Simulation summary

## gas-phase reaction Al(N(CH3)2)2Br → AlH(N(CH3)2)Br + CH3NCH2
optB88-vdW//PBE0-D3(BJ) results
remark: not checked against measurements
298 K enthalpy of reaction: 152.5 kJ mol⁻¹

## breakup of the free Mg(SH)2⁻ ion into separated Mg(SH) and SH⁻ fragments
ωB97M-V//ωB97X-D3(BJ) results
remark: not checked against measurements
energy of dissociation at 0 K: 2.15 eV

## amorphous SiO2 bearing 4.1 OH groups per square nanometer, Ga atom (in a molecule with no bond to the surface; bonded to 3 C) of intact adsorbed GaMe3, surface concentration Γ = 0.69 nm⁻²
HSE06 ΔSCF on r2SCAN+rVV10 geometries results
remark: its lab check passed, but had no case like this; one small patch, and a learned potential made the glass; the surface is metastable, as it has a lower form; its calibration, in a metal, may not carry over
Ga 2p3/2 BE (vs. E_vac of the adsorbate-free surface, one-point calibration to experiment): 1122.24 eV

## hydrolytic cleavage of the gallium–phosphorus bond of the GaP model compound Ga(OH)2(H2O)-PH2 by H3O⁺ in aqueous acid, 2 extra explicit H2O, [etchant] = 1 M, hydrolysis pathway
r2SCAN-D4/SMD//B3LYP-D4 results
remark: this method missed its lab check; in ωB97M-V/SMD it lies below a neighboring minimum, so is no barrier from that side; the vibrations don't confirm a saddle; includes the metal's uptake of water; the metal may hold too few waters
ΔG of TS2 vs. separated reactants (Ga–P cleavage, 25 °C): -10.7 kJ mol⁻¹